Computed values

* a free-standing (001) film of 6 cation layers cut from tetragonal (P42/nmc) Hf0.5Zr0.5O2, indexed on a 3.6 × 3.6 × 5.2 Å cell, Hf and Zr in alternate planes, with 2 × (O added as a peroxide) on each face per 26 Å² cell: one-shot HSE06 on r2SCAN+rVV10 orbitals and geometries (remark: not checked against measurements; the k-mesh can miss a band edge) electron affinity measured from the bulk EC to the mean of the two surface vacuum levels 4.08 eV
* freestanding (-111)-oriented monoclinic ZrO2 (P21/c) thin film with a thickness of 5 cation layers, with 1 × (3 O replaced by 2 N) on each face per 44 Å² cell: r2SCAN+rVV10 (remark: not checked against measurements; the k-mesh can miss a band edge) electron affinity measured from the bulk EC to the mean of the two surface vacuum levels 2.12 eV
* freestanding (-101)-oriented monoclinic HfO2 (P21/c) thin film with a thickness of 8 cation layers, with 1 × (O replaced by NH) on each face per 35 Å² cell: HSE06 on r2SCAN+rVV10 geometries (remark: not checked against measurements; sensitive to the arrangement of H; the k-mesh can miss a band edge) electron affinity measured from the bulk EC to the mean of the two surface vacuum levels 1.44 eV